1. NaUF$_{5}$ [P2$_{1}$/c, no. 14]: r2SCAN+U electrons per atom (filled shells, U 6d) 1.1, band centre from the valence band top (filled shells, U 6d) -5.67 eV, electrons per atom (filled shells, U 5f) 2.7, band centre from the valence band top (filled shells, U 5f) -1.26 eV, electrons per atom (filled shells, F 2p) 5.5, band centre from the valence band top (filled shells, F 2p) -4.94 eV
2. Sr$_{2}$YScSe$_{4}$ [P2/m, no. 10]: r2SCAN+rVV10 formation energy -2.11 eV per atom
3. Ti$_{6}$Mn$_{5}$Pt [Immm, no. 71]: r²SCAN formation energy -0.31 eV per atom
4. Ca$_{12}$Bi$_{4}$PN$_{3}$ [Im$\bar{3}$m, no. 229]: r2SCAN+rVV10 distance to the next valence band 0.00 eV
5. Mg$_{5}$NbRh$_{6}$ [Cmmm, no. 65]: r²SCAN reflectance (450 nm) 54 %, reflectance (550 nm) 55 %, reflectance (633 nm) 55 %, reflectance (650 nm) 55 %
6. TlNbB$_{2}$O$_{6}$ [Pna2$_{1}$, no. 33]: r²SCAN energy above hull 0.0 meV/atom, cohesive energy 6.27 eV/atom, density 5.03 g/cm³, formation energy with spin-orbit coupling -2.460 eV/atom
7. RbTl$_{2}$Ga$_{3}$F$_{12}$ [R$\bar{3}$m, no. 166]: r²SCAN electron mass (in the ab plane) 0.96 m_e, electron mass (along c) 0.50 m_e
8. YNiZn [Pnma, no. 62]: r²SCAN plasma frequency 3.84 eV, rms Fermi velocity 4.30 ×10⁵ m/s, resistivity times mean free path 15.4 ×10⁻¹⁶ Ω m², lowest plasma frequency 2.48 eV, highest plasma frequency 4.77 eV, resistivity times mean free path along best axis 9.78 ×10⁻¹⁶ Ω m²